| formula | space group | case | theory | remark | result |
|---|---|---|---|---|---|
| 4H-SiC | P6_3mc, hexagonal | antisite C on the Si sublattice complexed with a C self-interstitial, 4H polytype, charge +1, Cs symmetry, local vibrational mode: the 2nd highest of 7 | r2SCAN | - | ¹²C→¹³C isotope shift of the harmonic frequency with both defect C atoms substituted -23.8 1/cm |
| monoclinic HfO2 | - | substitutional C on the O site complexed with substitutional Si on the Hf site, charge -2, at a 4-fold site of O, C1 symmetry, local vibrational mode: the 2nd highest of 2, shared by the defect's Si and C | r2SCAN | its lab check passed, but had no case like this; may lie within the host's longitudinal optical band | harmonic vibrational frequency shift on substituting ³⁰Si for the defect's ²⁸Si -3.9 1/cm; change in harmonic wavenumber when the defect's carbon-12 atom is replaced by carbon-13 -21.1 1/cm; ¹⁶O → ¹⁸O isotope shift of the harmonic frequency for an O atom 2.77 Å from the defect C atom -1.9 1/cm |
| tungstenite (WS2) | P6_3/mmc, hexagonal | substitutional C on the S site complexed with H in an interstitial position, 2H polytype, at the measured lattice, charge -1, C3v symmetry, local vibrational mode: the highest of 4, mainly a stretch of C-H | r2SCAN | - | deuterium isotopic shift Δν in the harmonic approximation (D substituted for the defect H) -818.8 1/cm; harmonic H/D frequency ratio with the defect's H replaced by D 1.359; change in harmonic wavenumber when the defect's carbon-12 atom is replaced by carbon-13 -9.5 1/cm |
| α-Al2O3 | - | substitutional N on the O site complexed with substitutional N on the O site, charge +2, C1 symmetry, local vibrational mode: the only one, mainly a stretch of N-N | r2SCAN | its lab check passed, but had no case like this | ¹⁴N → ¹⁵N isotope shift of the harmonic frequency with both defect N atoms substituted -45.6 1/cm |